Computed values

Q: What does r²SCAN give for the (100) surface of AgIn (P21/m) (6.5 Å film)?
A: The work function is 4.0 eV.

Q: What does LDA give for the point defect Va_Cl[0] in Y2GeCl2 (R-3m, rhombohedral) (vs. pure elements, 35 atoms/cell) (remark: doubtful: it includes the strain energy of another functional's geometry)?
A: The ΔEf is 4.3 eV.

Task: estimate the r²SCAN result for Zn5SSe4 (I-4, tetragonal).
Answer: C44 44.03 GPa, Poisson's ratio (Hill) 0.298, speed of sound (longitudinal, polycrystalline) 4.656 km/s, transverse elastic wave velocity in the polycrystal 2.497 km/s and θD^el 296.7 K

Q: What does HSE06+D3(BJ) give for the point defect Ge_Ga (site 3 of 3) in InGa3Te4 (P6_3mc, hexagonal) (sublattice concentration 1/18)?
A: The calculated maximum gap around the Fermi energy is 0.400 eV and the calculated gap between the highest occupied and lowest unoccupied levels is 0.000 eV.

Q: What does PBEsol give for the (10-11) surface plane of mu-W6Fe7 (4.0 Å thin film)?
A: The magnetization M is 1.0 μB per atom.

Q: What does PBEsol give for a neutral Ar interstitial in SrZnGa (Imm2) (24-atom cell)?
A: The DOS within ~0.4 eV of EF is 0.413 states/eV per atom.

Q: What does PBEsol give for the (001) surface plane of lead sesquioxide (Pnma, orthorhombic) (8.8 Å thin film)?
A: The surface energy γ is 0.7 J/m².

Q: What does LDA give for a neutral H interstitial in SnGe3 (I-42d) (32-atom cell)?
A: The DOS within ~0.4 eV of EF is 0.139 states/eV per atom.